Simulation summary

barium silver zinc antimonide BaAgZnSb2 (space group No. 119) / r2SCAN+rVV10 / unscreened Drude ħω_p: 3.73 eV / smallest principal Drude plasma energy ħω_p: 3.11 eV / lowest bulk plasmon energy: 11.27 eV / solar absorptance α_s (opaque): 55 % / fraction of daylight transmitted by a 10-nm-thick film: 36 % / spectral extent of optical hyperbolicity: 0.00 eV